| Compound | Symmetry | Functional | Result |
|---|---|---|---|
| Sc7Zr3 | C2/m | DFT (r2SCAN) | distance between nearest zirconium atoms 3.12 Å; Sc–Zr nearest-neighbor distance 3.15 Å; distance between nearest scandium atoms 3.20 Å |
| La4SnSb2Te | I-4m2 | r2SCAN+rVV10 | modulus of rigidity (G) 31.3 GPa; Young's modulus E 79.0 GPa; Poisson's ratio 0.26; density 6.25 g/cm^3; K 55.6 GPa; universal anisotropy index A^U 1.8 |